Simulation summary

Task: estimate the LAK on r2SCAN geometries result for an In atom (bonded to 6 O; 3.47 Å from the defect) at an O vacancy (charge +2; the missing O was bonded to 2 In and 1 Ga; nearest metals Ga at 1.8 Å, In at 2.5 Å, In at 2.6 Å, In at 2.9 Å and In at 3.4 Å) in In-Ga-O in the amorphous phase (In:Ga at. ratio 2:1) (remark: such values missed their lab check, which had only other elements; a learned potential made the glass; includes a lasting rearrangement of the glass).
Answer: quadrupole coupling C_Q of ¹¹⁵In 175 MHz

Task: estimate the transition-state theory on HSE06-D3(BJ)//r2SCAN+rVV10 result for the reaction O-H* + Ru(EtCp)2 → O-Ru(EtCp)* + EtCpH (Ru(EtCp)2 = bis(ethylcyclopentadienyl)ruthenium) at a full inhibitor layer of butanoic acid (bound by nPrCOOH + OH* → C4H7O2* + H2O; 0.7 per nm²) on methylated amorphous SiO2 with 2.8 × 10¹⁴ Si-CH3/cm² and 1.4 × 10¹⁴ OH/cm² (SiOCH model) (1.45 nm² periodic slab, gas held at 10 Pa) (remark: not checked against measurements; one patch of a glass that a learned potential made; the slab may have a lower form; with estimated vibrations).
Answer: Arrhenius activation energy of the reaction from the adsorbed state (250 °C) 2.51 eV, log10 of the rate constant of the reaction from the adsorbed state in s⁻¹ (250 °C) -11.0, log10 of the reverse rate constant in s⁻¹ (250 °C) 8.4, Arrhenius activation energy of desorption of the gaseous product (250 °C) 1.20 eV, log10 of the rate constant of desorption of the gaseous product in s⁻¹ (250 °C) 7.6 and log10 of the reaction probability per collision (250 °C) -23.7

Q: What does rev-vdW-DF2//r2SCAN+rVV10 give for the reaction O(surface) + 2 HF(g) → 2 F(surface) + H2O(g) on InGaZnO4 (amorphous, initially bare) after 2-for-1 substitution of F for O at 3.4 O sites per square nanometer (lateral cell area of 1.16 nm²) (remark: not checked against measurements; a rebuilt layer, which a real surface needn't reach; one patch of a glass that a learned potential made)?
A: The mean reaction energy (from zero up to this coverage) is -1.71 eV and the mean reaction energy (from 1.7 per nm² up to this coverage) is -1.66 eV.

Q: What does RPBE//rev-vdW-DF2 give for the reaction CH3C(O)NC* → CH3CO* + CN* on Ir(111)?
A: The activation barrier from the adsorbed reactant is 1.35 eV.